Simulation summary

At the DFT-r2SCAN level, a (1 0 0)-oriented orthorhombic Ag₈SiS₆ surface (Pna2₁) shows a surface energy of 0.31 J/m².

According to DFT-r2SCAN, a (2 1 1)-oriented L10 MnPd surface has a surface energy of 1.86 J/m².

According to DFT-r2SCAN, a (011̄5)-oriented rhombohedral K₂VTe₃O₁₂ surface (R3̄m) has a surface energy of 0.77 J/m².

According to r2SCAN+rVV10, a (1 0 2)-oriented tetragonal ordered Mg₀.₇₅Hg₀.₂₅Te surface (I4̄2m) has a surface energy of 0.41 J/m².

At the r2SCAN+rVV10 level, a (0 1 2)-oriented triclinic elemental phosphorus surface (P1̄) shows a surface energy of 0.13 J/m².

At the DFT-r2SCAN level, a (2 1 1)-oriented cubic LuCu₄In surface (F4̄3m) shows a surface energy of 1.67 J/m².

According to DFT-r2SCAN, a (1 1 0)-oriented orthorhombic TmPd₂Si surface (Pnma) has a surface energy of 1.48 J/m².

At the DFT-r2SCAN level, a (0 1 0)-oriented monoclinic Ga₇BN₈ surface (Cm) shows a surface energy of 2.28 J/m².

According to DFT-r2SCAN, a (1 1 0)-oriented tetragonal Be₂PbSiAs₄ surface (I4̄) has a surface energy of 0.77 J/m².

According to r2SCAN+rVV10, a (0 2 1)-oriented monoclinic gallium sesquitelluride surface (Cc) has a surface energy of 0.49 J/m².

According to DFT-r2SCAN, a (1 0 0)-oriented orthorhombic Sr₃Ag₆Cd₅ surface (Immm) has a surface energy of 0.73 J/m².

According to DFT-r2SCAN, a (0 0 1)-oriented orthorhombic CuMnHfS₄ surface (Imma) has a surface energy of 0.48 J/m².

According to r2SCAN+U, a (1 1 1̄)-oriented monoclinic nickel(II) metaphosphate surface (C2/c) has a surface energy of 0.82 J/m².

At the DFT-PBEsol level, the (10-1) surface of Y4Ga2O (P21/m) shows a surface energy of 1.01 J/m².

According to DFT-r2SCAN, the (2-1-13) surface of MnTi3Se6 (R-3) has a surface energy of 0.38 J/m².

According to DFT-r2SCAN, the (001) surface of LuCd4O(BO3)3 (Cm) has a surface energy of 0.92 J/m².

At the DFT-r2SCAN level, the (011) surface of V4O7 (P-1) shows a surface energy of 1.12 J/m².

At the r2SCAN+U level, a (1 0 2)-oriented monoclinic NaBi₂FeO₆ surface (P2₁) shows a surface energy of 0.78 J/m².

According to DFT-r2SCAN, a (1 1 1)-oriented cubic Rh₂FeAl surface (Fm3̄m) has a surface energy of 2.45 J/m².

At the r2SCAN+rVV10 level, a (1 1 0)-oriented cubic Nb₂Ru₆B surface (Fm3̄m) shows a surface energy of 3.28 J/m².

At the DFT-r2SCAN level, a (112̄0)-oriented rhombohedral Sm₂Cr₂Fe₁₅ surface (R3̄m) shows a surface energy of 1.96 J/m².

At the DFT-r2SCAN level, a (011̄2)-oriented rhombohedral MgGe(BO₃)₂ surface (R3̄) shows a surface energy of 1.13 J/m².

At the r2SCAN+rVV10 level, a (1 2 1)-oriented triclinic ordered Ba₁.₅Sr₀.₅CaWO₆ surface (P1) shows a surface energy of 1.35 J/m².

At the r2SCAN+rVV10 level, a (1 1 0)-oriented CuAu-I ordered In₀.₅Ga₀.₅As surface (P4̄m2) shows a surface energy of 0.91 J/m².

At the r2SCAN+rVV10 level, a (3 1 0)-oriented cubic ordered GaAs₀.₇₅P₀.₂₅ surface (P4̄3m) shows a surface energy of 1.08 J/m².

According to DFT-r2SCAN, the (100) surface of orthorhombic MgGeN2 (Pna21) has a surface energy of 1.84 J/m².

According to r2SCAN+rVV10, a (0 0 1)-oriented tetragonal GaGe₂Sb surface (I4̄2d) has a surface energy of 0.85 J/m².

At the DFT-r2SCAN level, the (100) surface of Rh3CdB (Pm-3m) shows a surface energy of 1.80 J/m².

According to DFT-r2SCAN, the (211) surface of PrRh3B (Pm-3m) has a surface energy of 2.10 J/m².

According to DFT-r2SCAN, the (111) surface of La3Re2O10 (C2/m) has a surface energy of 0.74 J/m².

At the r2SCAN+rVV10 level, a (2 1 0)-oriented cubic BiNiTe surface (P2₁3) (non-spin-polarized) shows a surface energy of 0.65 J/m².

According to DFT-r2SCAN, a (1 1 1̄)-oriented monoclinic ordered AgIn₀.₅Ga₀.₅O₂ surface (P2/m) has a surface energy of 0.71 J/m².